Simulation summary

r2SCAN gives HfNi4Rh in No. 216 a ⟨V_Bader⟩(Hf) of 12.2 Å³, a ⟨V_Bader⟩(Ni) of 11.4 Å³ and a ⟨V_Bader⟩(Rh) of 16.9 Å³. r2SCAN predicts that LaAu9Bi2 in No. 166 has a principal EFG component V_zz at the La site of 8.15 ×10²¹ V/m², an asymmetry parameter of the electric field gradient at La of 0.00, a modulus of the lanthanum nuclear quadrupole coupling e²Qq/h of 40.6 MHz, a highest pure quadrupole resonance frequency of lanthanum of 8.69 MHz, a principal EFG component V_zz at the Bi site of -13.5 ×10²¹ V/m² and an asymmetry parameter of the electric field gradient at Bi of 0.00.